Simulation summary

Task: estimate the DFT (r2SCAN) result for K on Sn's site next to Y on Sn's site in alpha-SnO (P4/nmm) (charge 0, atom: K with 4 O at 2.61 to 2.66 Å, part of the defect).
Answer: Bader charge of K (ground state) 0.80 e

Task: estimate the PBE0-D3(BJ)/SMD//B3LYP-D4 result for Ge–Ge bond cleavage in GeH(OH)2-GeH3 (Ge cluster model) by H2O, assisted by NH3, in aqueous solution (3 extra explicit H2O, [etchant] = 1 M, associative pathway) (remark: this method missed its lab check).
Answer: Gibbs energy of the reactant complex relative to the separated reactants (25 °C) 15.1 kJ/mol, Gibbs energy of the first intermediate relative to the separated reactants (adduct, 25 °C) 52.1 kJ/mol, Gibbs energy of the second transition state relative to the separated reactants (Ge-Ge breaks, 25 °C) 96.8 kJ/mol, Gibbs energy of the second intermediate relative to the separated reactants (with the bond broken and a new group on the center, 25 °C) 85.6 kJ/mol, Gibbs energy of the third transition state relative to the separated reactants (H transfer, 25 °C) 98.8 kJ/mol and Gibbs energy of the product complex relative to the separated reactants (25 °C) 18.5 kJ/mol

Q: What does r2SCAN+rVV10//rev-vdW-DF2 give for CH3CH(CH2)CH3 surface species on a Ni2Al3(10-11) slab with aluminum termination (remark: the same calculation in rev-vdW-DF2 missed its lab check)?
A: The formation energy (against CH4(g) and H2(g)) is 1.81 eV.

Q: What does RPBE ΔSCF on r2SCAN+rVV10 geometries give for an F atom (bonded to C, and to Ti of the surface) of intact adsorbed octafluorocyclobutane on pristine (001) facet of C54-type TiSi2 (surface coverage 0.64 nm⁻²) (remark: its lab check passed, but had no case like this; the thin slab distorts; the surface is metastable, as it has a lower form; at best metastable, as a reacted form is lower)?
A: The core-level F 1s binding energy (from the Fermi level, calibrated to one measured line) is 688.50 eV.

Q: What does DFT (r2SCAN) give for an O atom (bonded to 3 Ga; 3.33 Å from the defect) at an O vacancy (charge +2; the missing O was bonded to 3 Ga; nearest metals Ga at 1.9 Å, Ga at 1.9 Å, Ga at 2.0 Å, Ga at 3.5 Å and Ga at 3.6 Å) in amorphous In-Ga-O with In:Ga = 1:5 (remark: not checked against measurements; a learned potential made the glass; without the cell's charged background, about 0.2 eV higher per unit of positive charge; with the core hole its sign may differ)?
A: The initial-state O 1s binding-energy shift (relative to its element's mean in the defect-free film) is 0.13 eV and the initial-state O 1s binding-energy shift (relative to the same atom without the defect) is -0.01 eV.

Q: What does ωB97M-V//ωB97X-D3(BJ) give for gaseous Cr(CO)5(NH3)⁻ (in loosely held pieces, anion of: amminepentacarbonylchromium)?
A: The ground-state spin multiplicity is 2.

Q: What does r2SCAN+rVV10 give for the band of the symmetric C-H stretch of CH3 bonded to O (3 modes per cell) at the reacting site after the step Hf-O-H* + Ti(OMe)4 → Hf-O-Ti(OMe)3* + MeOH (earlier: HfCl4 binds at O-H and loses Cl as HCl, then H2O replaces the grafted group's Cl with OH, releasing HCl (three times)) on SiO2(101) (α-cristobalite, 4.9 single silanols/nm²) (computational cell 1.6 nm² in area) (remark: such values missed their lab check in r2SCAN+rVV10; the product may have lower forms)?
A: The harmonic wavenumber (intensity-weighted mean) is 2992 cm-1, the anharmonic wavenumber (Morse estimate) is 2860 cm-1 and the harmonic wavenumber with D in place of H is 2141 cm-1.

Q: What does ωB97M-V/SMD//B3LYP-D4 with no outer waters give for the binding of C2H3O2⁻ to [Hg(C2H3O2)(H2O)3]⁺ in water to form [Hg(C2H3O2)2(H2O)2] and H2O (ligand, in any protonation state: acetate) (remark: this method missed its lab check; the method's mean absolute error on like measurements is 9.3 log units)?
A: The log10 of the binding constant at 25 °C is 10.4 and the standard Gibbs energy of reaction at 25 °C is -59.6 kJ/mol.